1. Mo at the Cu(111)/TaN(0001) coincidence interface with Ta-terminated WC-type TaN, 0.66 nm² of interface per solute atom, surface cell ratio 4:3, relative rotation 30°, residual TaN strain -0.6% / -0.6%: r²SCAN (remark: not checked against measurements; an idealized interface, with no sites tried inside the TaN; the host has moments that may be an artifact; the conductor would break within itself first) fracture-surface segregation energy of a solute in Cu, from a bulk substitutional site to the Cu fracture surface, negative if bound 0.01 eV
2. gas-phase protolysis MnCp2 + HCl → MnCpCl + CpH: transition-state theory with Eckart tunneling on ωB97M-V//ωB97X-D3(BJ) (remark: this method missed its lab check on rates; a ground state's spin is unsure; a lower saddle may exist) log10 of the fraction of collisions leading to reaction at 100 °C (high-pressure limit) -5.4, log10 of the fraction of collisions leading to reaction at 200 °C (high-pressure limit) -5.1, log10 of the fraction of collisions leading to reaction at 300 °C (high-pressure limit) -4.8, log10 of the fraction of collisions leading to reaction at 400 °C (high-pressure limit) -4.6
3. a-GaZnO (Ga:Zn = 1:5), Ga atom (neighbours O at 1.84, 1.84 and 1.85 Å; H at 1.67 Å; nearest metal Zn at 3.04 Å; 1.67 Å from the defect) at an O vacancy holding one H (charge +1; as H on metal; the missing O was bonded to 1 Ga and 2 Zn; nearest metals Ga at 1.7 Å, Zn at 1.9 Å, Zn at 2.1 Å, Ga at 3.2 Å and Zn at 3.2 Å): r²SCAN (remark: such values missed their lab check; a learned potential made the glass) ⁷¹Ga quadrupole coupling constant (C_Q) 7.2 MHz, EFG tensor asymmetry 0.45
4. Zn at the fcc Cu Σ13(431)[-111] STGB, 1.02 solutes per nm² of boundary: RPBE (remark: the same calculation in r2SCAN missed its lab check) lowest segregation energy E<sub>seg</sub>,min with respect to the most stable solute site in bulk Cu (negative if bound) -0.18 eV
5. a 2-atom Bi cluster on Pt(111), lowest form found, unreacted with the surface: RPBE (remark: the same calculation in r2SCAN+rVV10 missed its lab check) cluster binding energy per atom vs. separated adatoms on the surface (positive = bound) -0.20 eV, detachment energy of one atom to an isolated adatom -0.41 eV, average binding energy per atom of the supported cluster, free-atom reference (positive = bound) 3.64 eV
6. near-interface Si dangling bond (back bonds: 2 Si, 1 O) in HfSiO<sub>4</sub> on Si(001), 0.7 Å into the Si from interface 1, the upper (001) face of Si against HfSiO4, total charge 0, reaction: among the atoms of Si• + HCl, a step that breaks O-Hf and O-H and forms Si-H and Si-Cl: RPBE (remark: one path at one site in one model; the start was held apart, and is no minimum; not checked against measurements) energy difference between final and initial states, E<sub>f</sub> − E<sub>i</sub> -0.76 eV
7. amorphous In-Ga-Zn oxide (In:Ga:Zn = 1:3:2), O atom (bonded to 1 In, 1 Ga and 1 Zn; 2.95 Å from the defect) at interstitial H (charge -1; as H on metal; nearest metals Zn at 1.7 Å, Zn at 1.7 Å, Ga at 2.6 Å, Ga at 3.0 Å and Zn at 3.6 Å): r²SCAN (remark: such values missed their lab check; a learned potential made the glass; usually not the lowest form at this charge) ¹⁷O QCC (C_Q) 5.53 MHz, EFG tensor asymmetry 0.39
8. clean anatase TiO<sub>2</sub>(101) surface, Cl atom (bonded to Zr, and to Ti of the surface; one of 3 alike) of intact adsorbed ZrCl4, 0.86 nm⁻² coverage: r2SCAN ΔSCF on r2SCAN+rVV10 geometries (remark: not checked against measurements) E<sub>B</sub>(Cl 2p3/2) − E<sub>B</sub>(Cl 2p3/2, Cl bonded to Zr in ZrCl<sub>4</sub> gas) -2.22 eV, initial-state term of ΔE<sub>B</sub>(Cl 2p3/2) relative to Cl attached to Zr in ZrCl<sub>4</sub> gas -0.74 eV, screening contribution to the Cl 2p3/2 binding energy shift with respect to Cl bound to Zr in gaseous ZrCl<sub>4</sub> -1.48 eV